First-principles data

formula & symmetry & case & theory & remark & result \\
\hline
Fe3S4V2 & Cm & - & r2SCAN & doubtful & DOS within ~0.4 eV of E_F 0.620 states/eV per atom; DOS spin polarization near E_F -16.43 %; largest local magnetic moment (spin contribution) 2.514 μ_B \\
Cd2GeSe4 & I-4 & arsenic dopant on a selenium site, substitution level 1/20 & HSE06 & - & length of lattice vector a 5.752 Å; length of lattice vector c 11.64 Å; average of the 3 shortest interatomic distances from the doping site 2.570 Å; change in average atomic volume 0.341 % \\
Sb3Se2Te2 & C2/m & - & LDA & - & heat of formation -0.1 eV atom⁻¹ \\
Li6CoO4 & P42/nmc & - & Hartree-Fock & - & largest local magnetic moment (spin contribution) 2.778 μ_B \\
In3Pd2Sr2 & C2/m & tin dopant on an indium site (4-fold site), substitution level 1/12 & r2SCAN+SOC & - & DOS within ~0.4 eV of E_F 0.469 states/eV per atom \\
Mo2O9Zn3 & P21/m & - & HSE06 & doubtful: it includes the strain energy of another functional's geometry & heat of formation -1.8 eV atom⁻¹ \\
CuHgIS & Pna21 & - & r2SCAN & - & calculated E_g 0.9 eV \\
ordered K0.5Li0.5CuBr2 & I222 & sodium dopant on a lithium site, substitution level 1/4 & r2SCAN+D3(BJ)-ATM & - & substitution energy E_sub 0.1 eV \\